harmonic transition-state theory on RPBE//rev-vdW-DF2 gives the reaction O3* → O2* + O* on Ir(111) precovered with 1.9 acac per nm² (1.61 nm² cell, acac: acetylacetonate) (remark: no saddle was found on the path) a log10 of the reactive sticking coefficient at 300 °C, neglecting site blocking by the layer of 0.0.
harmonic transition-state theory on rev-vdW-DF2 predicts that CH₃CH(CH₃)OH* → CH₃CH(CH₂)OH* + H* on ethylbenzene-precovered Mo(110) (1.7 molecules/nm²) (1.75 nm² cell, PhEt: ethylbenzene) (remark: this method missed its lab check on clean surfaces' barriers; the search may have missed a lower arrangement of the layer; any barrier to entering the layer is left out; may be too fast, as any rise to the separated fragments isn't counted) has a log10 of the reactive sticking coefficient at 300 °C, neglecting site blocking by the layer of -2.9.